Calculations on melt-quenched amorphous (SiO2)0.734(Al2O3)0.209(B2O3)0.057 with r²SCAN+rVV10 (remark: a learned potential made the glass; this method failed its lab check; its conductivities tend to be low) yield a k_AF (T = 100 K) of 0.433 W m-1 K-1, a k_AF (T = 150 K) of 0.620 W m-1 K-1, a k_AF (T = 200 K) of 0.754 W m-1 K-1, a k_AF (T = 250 K) of 0.853 W m-1 K-1, a k_AF (T = 400 K) of 1.03 W m-1 K-1 and a k_AF (T = 500 K) of 1.09 W m-1 K-1.